Computed values

Compound & Space group & Case & Functional & Remark & Result \\
\hline
V_Ga near the interface of SiO2 on polar Al0.25Ga0.75N surfaces & - & site 5.8 Å inside Al0.25Ga0.75N from interface 1, where the metal face (0001) of Al0.25Ga0.75N meets SiO2, with 4 N nearest neighbours & r2SCAN meta-GGA & one site in one model; one charge is only metastable; the defect moves or rebonds away from this site; not converged with the cell's size; an unsure charge correction; the same calculation in HSE06 missed its lab check & +4/+3 CTL relative to the Al0.25Ga0.75N VBM -0.23 eV \\
β-Si3N4(0001) with 6.0 NH2 and 6.0 NH per nm² & - & band of the C-N stretch of N bonded to C and Mo (mixed with the Mo-N stretch of N bonded to C and Mo; the higher in wavenumber of 2 such; one mode per cell) at the reacting site after the step N-H* + Mo(NtBu)2(NMe2)2 → N-Mo(NtBu)2(NMe2)* + HNMe2, 1.5 nm² cell & DFT (PBEsol) & the product may have lower forms & bond length averaged over the stretching bonds 1.435 angstrom \\
HCl attack on an AlCl2(H2O)-SbH2 cluster representing AlSb with Al–Sb bond rupture in aqueous medium & - & adduct-free direct pathway, 1 M etchant as a preformed complex, 3 added explicit waters & PBE0-D3(BJ)/SMD//B3LYP-D4 & this method missed its lab check; the metal has fewer neighbors than in many solids, so may react far more easily than its film; the metal may hold too few waters; ωB97M-V's barriers on metals are below measured ones & Gibbs free energy of activation ΔG‡ at 25 °C for the greatest climb from the reactants or any previously reached minimum 58.4 kJ mol⁻¹; log10 of the Eyring rate constant per bond (s⁻¹) at 25 °C and 1 M preassociated etchant 2.6 \\
IrO2 & P4_2/mnm & S interstitial, lowest-energy site, kick-out configuration with S on the O site, S coordinated by 1 O, host O displaced from lattice sites & r2SCAN meta-GGA & - & S vibrational energy ħω (lowest of three modes, frozen host lattice) 63 meV; S vibrational energy ħω (middle of three modes, frozen host lattice) 66 meV; highest vibrational mode energy ħω of S (host atoms fixed) 75 meV \\
reaction Ir(C2H4)2(Cp)* + O* → Ir(C2H4)2* + cyclo[CH(O)CHCHCHCH]* on Ir(211) & - & - & harmonic transition-state theory on rev-vdW-DF2 & this method missed its lab check on barriers; an adsorbate's ring lies on the surface, and has nearly left its metal; the barrier may be far too high, as the path may not begin at the reactant's lowest pose; only an estimate, as no saddle converged & base-10 logarithm of the per-site forward rate constant in s⁻¹ at 200 °C and unit coverages -11.7; base-10 logarithm of the per-site forward rate constant in s⁻¹ at 300 °C and unit coverages -7.2; base-10 logarithm of the per-site forward rate constant in s⁻¹ at 400 °C and unit coverages -4.0 \\
amorphous hydrogenated silicon carbonitride (a-SiCN:H) containing 21 at.% hydrogen (Si46N32C26H28 model) & - & reaction Si-H + H2 → Si-H + H2 of one molecule with one Si-H bond, at one 1.49 Å bond picked as typical, with the attacked Si bonded to 1 H, 1 N and 2 C, and the leaving H to 1 Si, at the transition state & r²SCAN+rVV10 & the glass is a bond-switching model; other bonds change too & Bader charge on the attacked Si atom 2.86 e; partial charge (Bader) on the leaving H -0.39 e; Bader charge on the attacking H atom of the molecule -0.47 e; q_Bader(transferred H) 0.07 e \\
N-for-O substitution with extra F near the interface of a-SiO2 capping a-InGaZnO4 (model 2) & - & within non-crystalline InGaZnO4, 3.5 Å from interface no. 1 & TASK & one site in one model; a metastable level in HSE06; the glass itself may hold the carrier; includes a wider rearrangement of the stack; an unsure charge correction; the same calculation in HSE06 missed its lab check & thermodynamic charge-state transition energy (+4/+3) measured from the valence band top of amorphous InGaZnO4 1.91 eV \\
H-capped Ge(100)-(2×1) dimer surface, one H per dimer atom, after Br substitution of 6.3 H per square nanometre & - & removal of one surface atom as GeBr4(g), 1.28 nm² supercell & rev-vdW-DF2//r²SCAN+rVV10 & not checked against measurements; an upper bound & ΔE_removal at the most favorable site found, with any ligands drawn from the surface 3.87 eV \\
cubic diamond (C) & - & Al-S pair (Al_C–S_C), charge 0, spin 1/2, about Cs symmetry, nucleus: Al with 6 C at 1.74 to 2.33 Å and 1 S at 2.01 Å, part of the defect, 2.01 Å from the atom with the most spin & r²SCAN on HSE06 geometries & the isotropic part lacks core polarization & isotropic hyperfine parameter a for ²⁷Al 2.44 MHz; axial part b of the aluminum-27 hyperfine interaction (A∥ = A_iso + 2b) -0.61 MHz \\
formation of neutral [Mg(C2O4)(H2O)4] and H⁺ from the [Mg(C2HO4)(H2O)4]⁺ cation in water & - & ligand, in any protonation state: oxalate & r²SCAN-D4/SMD//B3LYP-D4 with no outer waters and a literature proton hydration energy & the same calculation in ωB97M-V/SMD missed its lab check; the method's mean absolute error on like measurements is 4.0 log units & acid ionization constant (pK_a) at 25 °C 0.6 \\
lone Bi adatom at a step of W(110) whose edge runs along a close-packed row & - & - & transition-state theory on r²SCAN+rVV10 & this method missed its lab check on barriers; the slab's magnetism may be an artefact & k_edge per path for hopping along the step foot (T = 25 °C) 20000 s⁻¹; k_edge per path for hopping along the step foot (T = 100 °C) 730000 s⁻¹; k_edge per path for hopping along the step foot (T = 250 °C) 4.4e+07 s⁻¹; k_edge per path for hopping along the step foot (T = 400 °C) 4.3e+08 s⁻¹ \\
amorphous indium-zinc oxide (2:1 In:Zn) & - & In atom (with a share of the trapped electrons; neighbours O at 2.11, 2.25, 2.31 and 2.43 Å; nearest metal In at 2.78 Å; 1.88 Å from the defect) at an O vacancy (charge 0; the missing O was bonded to 3 In; nearest metals In at 1.9 Å, In at 2.0 Å, In at 2.5 Å, Zn at 3.0 Å and Zn at 3.1 Å) & r2SCAN meta-GGA & a learned potential made the glass & Δn_s in the atomic sphere relative to the same atom without the defect 0.13 \\
reconstruction of clean monoclinic HfO2(001) in which S was then put in place of O at 11.4 per nm² & - & recoil ejection of Hf from the surface, kick along the outward normal to the Hf atom, which has 2 Hf-O and 5 Hf-S bonds to the surface and lies 1.36 Å below the highest atom, 1.06 nm² cell at 0 K, one trajectory after a recoil of 21.3 eV, the departing fragment being the kicked atoms with any ligands that hung on them, less any that have broken away & r²SCAN molecular dynamics & - & normal kinetic energy of the departing fragment at 10.59 fs 19.84 eV; normal kinetic energy of the departing fragment at 22.62 fs 17.06 eV; normal kinetic energy of the departing fragment at 35.52 fs 15.14 eV; normal kinetic energy of the departing fragment at 46.81 fs 13.86 eV; normal kinetic energy of the departing fragment at 61.08 fs 12.16 eV; normal kinetic energy of the departing fragment at 73.75 fs 10.46 eV \\
HfZrO4 & Cmmm & Pd on Hf's site & DD-RSH-CAM & less sure for a partly filled d or f shell; a charge may not be stable & (-/0) acceptor level above the valence band 2.63 eV; (-/0) acceptor level below the conduction band 3.89 eV; (2-/-) double acceptor level above the valence band 2.70 eV; (2-/-) double acceptor level below the conduction band 3.82 eV \\
cubic In2O3 & - & Ga-Zn pair (Ga_In–Zn_In), charge 0, spin 1/2, on the In site with 6 O at a mean 2.18 Å and the In site with 6 O at a mean 2.19 Å, about C1 symmetry, nucleus: Ga with 6 O at 1.97 to 2.12 Å, part of the defect, 2.12 Å from the atom with the most spin & DD-PBE0 on HSE06 geometries & a lower, rearranged state exists & ⁶⁹Ga quadrupole coupling constant 15.5 MHz; spin density integrated over the atom's Voronoi cell -0.007 electrons \\
exchange reaction WO2Cl2(g) + AlH(CH3)2(g) → WH(O)2Cl(g) + Al(CH3)2Cl(g) & - & - & ωB97X-D3(BJ) & - & bond length r(W–Cl) (reactant 1, reacting bond) 2.25 angstrom; W-Cl Mayer BO (reacting bond, reactant 1) 1.09; net charge on the W atom in reactant 1 by Hirshfeld partitioning 0.78 e; bond distance d(Al–H) (reactant 2, reacting bond) 1.59 angstrom; Mayer bond order (MBO) of the reactive Al–H bond in the second reactant 0.94; Hirshfeld charge on Al in the second reactant 0.55 e \\